Task: estimate the RPBE at r²SCAN's lattice result for a tin–carbon defect pair (Sn_{Si}–C_{Si}) in Si (charge state 0, C_3v symmetry).
Answer: C–Si separation averaged over 3 neighbours of the defect's carbon atom (64-site supercell, single-k-point sampling) 1.988 Å

Q: What does HSE06 ΔSCF on r²SCAN geometries give for phosphorus replacing gallium in GaAs (charge +2, atom: As with 1 P at 2.38 Å and 3 Ga at 2.53 Å, 2.4 Å from the defect) (remark: such values missed their lab check; one k-point can split like atoms by about 0.3 eV)?
A: The As 3d core-level shift relative to the perfect crystal is 1.21 eV.

Task: estimate the PBE0-D3(BJ) result for gaseous TaCl4(NEt2).
Answer: shortest center-to-ligand Ta-Cl distance 2.310 Å, longest Ta-Cl bond length, centre to ligand 2.338 Å, d_Ta-N (central atom-ligand bond) 1.896 Å, IAO partial charge of the central Ta atom 1.37 e and q_Bader(Ta), central atom 2.62 e

Q: What does r²SCAN+rVV10 give for an unsupported 6-cation-layer ZrO2 (100) slab cleaved from the antipolar Pbca phase (2 adsorbed HCl per face per 27 Å² surface unit cell, indices based on a 10.1 × 5.3 × 5.1 Å unit cell) (remark: not checked against measurements)?
A: The mean metal–ligand bond distance ⟨d⟩ in metal layer 1 numbered from the surface and averaged over the two faces is 2.226 Å, the mean metal–ligand bond distance ⟨d⟩ in metal layer 2 numbered from the surface and averaged over the two faces is 2.149 Å and the mean metal–ligand bond distance ⟨d⟩ in metal layer 3 numbered from the surface and averaged over the two faces is 2.150 Å.

Q: What does r2SCAN meta-GGA give for a Ga atom (bonded to 4 O; 3.70 Å from the defect) at an O vacancy holding one H (charge +1; as H on metal; the missing O was bonded to 1 In and 2 Ga; nearest metals Ga at 1.9 Å, Ga at 2.0 Å, In at 2.3 Å, In at 3.3 Å and Ga at 3.5 Å) in non-crystalline In-Ga oxide of metal composition In:Ga = 1:2 (remark: not checked against measurements; a learned potential made the glass; without the cell's charged background, about 0.2 eV higher per unit of positive charge; with the core hole its sign may differ)?
A: The Ga 1s binding energy shift in the initial-state approximation, relative to the Ga mean in the pristine film is 0.35 eV and the defect-induced initial-state shift in the Ga 1s binding energy of the same atom is 0.09 eV.

Task: estimate the ωB97M(2)//PBE0-D3(BJ) result for the gas-phase reaction Si(NHMe)(OMe)3 → SiH(OMe)3 + HN=CH2 (remark: not checked against measurements).
Answer: ΔrH(298 K) 179.9 kJ/mol

Task: estimate the r²SCAN + T-matrix result for gallium replacing aluminum in AlN (uncharged) (remark: not checked against measurements).
Answer: phonon frequency at the scattering resonance 5.5 THz

Task: estimate the DD-r²SCAN result for antisite nitrogen on the silicon sublattice in beta-Si3N4 (total magnetization (μB): 0 for q = +1, 1 for q = 0) (remark: a lower electronic state was found; such values missed their lab check).
Answer: vertical transition energy for radiative electron capture, initial charge state +1 2.66 eV, vertical photoionization energy for electron emission from charge state 0 6.55 eV, classical (Franck-Condon) emission energy for radiative hole capture at charge 0 0.40 eV and vertical photoionization energy for hole emission from charge state +1 4.29 eV

Task: estimate the r²SCAN + Boltzmann transport with a constant relaxation time result for HfNi4P2 [P42/mnm, No. 136] (geometry optimized at the r²SCAN level) (remark: this method missed its lab check on Hall coefficients for a constant mean free path).
Answer: ordinary Hall coefficient for B ∥ a and ω_cτ ≪ 1 at 295 K (R_H < 0 for electrons) 1.19 ×10⁻¹⁰ m³/C, ordinary part of the weak-field Hall coefficient at 295 K for H//c (R_H < 0 if electron-like) 2.75 ×10⁻¹⁰ m³/C and direction-averaged initial slope dρ_H/dB of the ordinary Hall resistivity at 295 K (negative if electron-like) 1.71 ×10⁻¹⁰ m³/C

Q: What does r²SCAN+rVV10 give for the reaction Si-O + H2O → Si-OH + H-O of one molecule with one Si-O bond in glassy SiO_x at x = 1.5 (Si44O66 structural model) (at one Si–O–Si linkage of 153°, 1.63 Å breaking bond selected for a low-energy final state, target Si bonded to 4 O, leaving O to 2 Si) (remark: not checked against measurements; the glass is a bond-switching model)?
A: The energy of the pre-reaction complex relative to the gas-phase molecule and the bare glass is -0.65 eV.

Q: What does PBE0-D3(BJ)//ωB97X-D3(BJ) give for the product complex of the gas-phase abstraction RhF6 + CH3 → RhF5 + CH3F (triplet) (remark: not checked against measurements)?
A: The relative enthalpy at 298 K (vs. separated reactants) is -357.6 kJ/mol.

Task: estimate the HSE06 hybrid DFT result for the aluminum interstitial in macedonite (PbTiO3) (remark: this charge state isn't settled).
Answer: nearest-neighbour Al–O distance, charge state +3 1.79 Å and nearest-neighbour Al–O distance, charge state +2 1.79 Å